crystal	functional	CO coverage [ML]
Pt overlayer on Ni/Ru(0001) held at 200 °C	RPBE energies in a Boltzmann average over cells with 0 to 3 CO	0.00
Rh/Ru(0001) at −0.5% strain, 180 °C	RPBE energies in a Boltzmann average over cells with 0 to 3 CO	0.49
Rh3Ag overlayer on the Rh(111) substrate at 100 °C	RPBE energies in a Boltzmann average over cells with 0 to 3 CO	0.50
Pt overlayer on Re/Ru(0001) held at 0 °C	RPBE energies in a Boltzmann average over cells with 0 to 3 CO	0.25
Ag3Pd overlayer on the Ag(111) substrate at 25 °C	RPBE energies in a Boltzmann average over cells with 0 to 3 CO	0.25
Rh3Cu-coated iridium (111) at 180 °C under a strain of −0.3%	RPBE energies in a Boltzmann average over cells with 0 to 3 CO	0.50